We ran CHGNet 0.3.0 (machine-learned potential) on fluorite SiO$_{2}$ and found that its ΔE relative to Cc is 1176 meV per atom.